First-principles data

- SnO₂ (tetragonal, P42/mnm) with 1.56% F occupancy of the O site (8.6×10²⁰ cm⁻³), periodic charge-neutral doping, pristine r2SCAN lattice constants, SOC not included: LAK on r2SCAN geometries (remark: the same calculation in HSE06 missed its lab check) calculated change in E_g on adding as many electrons to the undoped host in jellium -0.001 eV, increase in the absorption threshold energy on adding the same number of electrons to the undoped host in jellium 1.239 eV, conductivity effective mass of the undoped host with an equal electron concentration in jellium 0.381 mₑ, unscreened ħω_p (undoped host, same electron count, jellium background) 1.77 eV
- the reaction CH3NH* → CH2NH* + H* on Rh(111): harmonic transition-state theory on optB88-vdW//rev-vdW-DF2 (remark: the same calculation in rev-vdW-DF2 missed its lab check on barriers) log10 of the forward rate coefficient in s⁻¹ at 200 °C 6.8, log10 of the forward rate coefficient in s⁻¹ at 300 °C 7.8, log10 of the forward rate coefficient in s⁻¹ at 400 °C 8.5, 300 °C reverse rate constant per site at unit coverages, log10(k/s⁻¹) 6.6
- self-trapped holes (a peroxide at charge +2) in amorphous In-Ga oxide (In:Ga = 2:1), on atoms within a few Å of an O site at the top of the valence band, originally bonded to In at 2.06 Å, In at 2.10 Å, In at 2.28 Å: HSE06 (remark: a learned potential made the glass; not checked against measurements, and a related check on crystals missed; a single hole may be bound too weakly; one site in one model) (+1/+2) level's depth below the conduction band minimum 1.08 eV, (0/+1) level's depth below the conduction band minimum 1.56 eV, (+1/+2) level relative to the valence band maximum 1.31 eV, (0/+1) level relative to the valence band maximum 0.83 eV
- GaN (gallium(III) nitride), O at the N position neighboring the Ga vacancy, charge 0, spin 1, about Cs symmetry, nucleus: Ga with 4 N at 1.88 to 1.99 Å, 4.68 Å from the atom with the most spin: r2SCAN on HSE06 geometries (remark: the ground state is unsure) e²qQ/h for ⁶⁹Ga -22.2 MHz, net unpaired spin inside the atomic Voronoi polyhedron 0.001 electrons
- layer-ordered wurtzite AlN with B on 25% of cation sites, all in every second (0001) cation layer, lowest unconstrained ferroelectric switching pathway identified for 48 f.u., Al₃₆B₁₂N₄₈ supercell, zero external stress: PBEsol (remark: not checked against measurements) activation barrier for ferroelectric switching 79.6 meV per formula unit
- rhombohedral ZnInGaO₄ (indium gallium zinc oxide) (R3m), Na at the Zn position: r2SCAN closest sodium–oxygen distance, charge state 0 2.13 Å, displacement of Na from the lattice site in charge state 0 0.05 Å, closest sodium–oxygen distance, charge state -1 2.14 Å, displacement of Na from the lattice site in charge state -1 0.06 Å
- 4-atom bismuth nucleus on the surface of monolayer WSe₂, prior to any reaction with the substrate: r2SCAN+rVV10 (remark: this method missed its lab check) energy of the heaped or upright form less the flat-lying form -1.56 eV
- Al(CH₃)Cl₂* → AlCl₂* + CH₃* on Cu(111): r2SCAN+rVV10//rev-vdW-DF2 (remark: this method puts whole depositions too far uphill) Δ_rE for separately adsorbed species 0.46 eV
- cubic ordered InAs₀.₂₅P₀.₇₅ (P4̄3m), Cr interstitial defect, ordered alloy, chemical potentials referenced to the elemental phases: r2SCAN+rVV10 with HSE06 band edges (remark: a lower state may be missing; not checked against measurements) formation energy with the Fermi level at midgap 1.07 eV, preferred defect charge q with the electron chemical potential at mid-gap 1 e
- interstitial oxygen in amorphous indium gallium zinc oxide (In:Ga:Zn = 1:1:2), charge -2, as an oxide ion, with O bonded to Zn at 1.97 Å, Zn at 2.02 Å, Zn at 2.03 Å, In at 2.23 Å: r2SCAN (remark: a learned potential made the glass) highest harmonic wavenumber of the defect with the host atoms frozen 538 cm⁻¹, QTAIM charge of that O atom -1.31 e
- wurtzite GaN with Zn on 16.7% of the cation sites and Hf on 16.7% of the cation sites, (0001) film at -2% biaxial strain, one quasi-random Ga32Zn8Hf8N48 cell, single domain: PBEsol (remark: the same calculation in r2SCAN+rVV10 missed its lab check) piezoelectric modulus d33,f of a laterally clamped film along the surface normal 2.95 pm/V
- gas-phase dissociative electron attachment e⁻ + SiH2(OEt)2 → SiH2(OEt) + OEt⁻: PBE0-D3(BJ)//ωB97X-D3(BJ) (remark: not checked against measurements) 0 K thermochemical limit for the reaction 3.24 eV
- SiO₂ (amorphous, Si:OH = 6:1, model formula Si₃₆O₇₅H₆), reaction Si-O + HCl → Si-Cl + H-O of one molecule with one Si-O bond, attack on Si bonded to 4 O, cleaving one 1.61 Å bond to O that bridges 2 Si at 141°, site chosen for low product energy: PBE0-D3(BJ) on r2SCAN+rVV10 geometries (remark: not checked against measurements; the glass is a bond-switching model) reactant complex energy with respect to the isolated molecule and the empty glass -0.19 eV
- Mo(CO)₆ on an a-Si₃N₄ slab with 4.3 NH₂ and 4.3 NH per nm², coverage 0.86 per nm², reacted: MoC6H2NO6 (with NH2 from the surface, on Si): ωB97M-V//r2SCAN+rVV10 (remark: not checked against measurements; one small patch, and a learned potential made the glass; the surface is metastable, as it has a lower form; other products may be lower) reactive adsorption energy from the gas (negative if exothermic) -0.44 eV
- clean (110) surface of tungsten, HfCl4 adsorbed on a full inhibitor layer of C6H6 (bound by C6H6 → C6H5* + ½ H2; 2.7 per nm²), surface cell area 1.48 nm²: transition-state theory on optB88-vdW//r2SCAN+rVV10 (remark: not checked against measurements; with estimated vibrations) Arrhenius activation energy for molecular desorption (250 °C) 0.58 eV, log10 of the rate coefficient for molecular desorption in s⁻¹ at 150 °C 10.9, log10 of the rate coefficient for molecular desorption in s⁻¹ at 250 °C 12.2
- a-Ga₂O₃, Ga atom (bonded to 5 O; 3.82 Å from the defect) at an O vacancy (charge +2; the missing O was bonded to 3 Ga; nearest metals Ga at 2.4 Å, Ga at 2.5 Å, Ga at 2.6 Å, Ga at 3.5 Å and Ga at 3.5 Å): r2SCAN (remark: not checked against measurements; a learned potential made the glass; includes a lasting rearrangement of the glass; without the cell's charged background, about 0.2 eV higher per unit of positive charge; with the core hole its sign may differ) initial-state Ga 1s core-level binding energy shift relative to the Ga average in the defect-free film -0.01 eV, initial-state Ga 1s core-level binding energy shift relative to the same atom in the defect-free structure 0.27 eV